According to the study of a defect in HSE06 (with r²SCAN's lattice and size correction), substitutional Zr on the Ga site (Zr$_\text{Ga}$) in GaVO$_4$ (gallium orthovanadate) in I-4 has a HSE06 donor ionization energy of 1.31 eV, a defect acceptor charge transition level (CTL) relative to E$_V$ from the HSE06 hybrid functional of 4.34 eV and a min(E$_T$ − E$_V$, E$_C$ − E$_T$) for the deepest defect level in HSE06 of 1.31 eV.